According to HSE06 hybrid DFT, an interfacial N dangling bond backed by three Ga, with F added, in Si<sub>3</sub>N<sub>4</sub> on the polar faces of GaN (1.0 Å into the GaN from interface 2, the N face, (000-1), of GaN against Si3N4) (remark: one site in one model; the site was built around H, so may be tight; a lower structure may be missing; a nearby site is lower; a lower state of another sort isn't counted; not checked against measurements) has a binding energy (positive if bound) relative to interstitial F 4.9 Å into the GaN (Fermi level at the VBM of GaN) of 1.83 eV.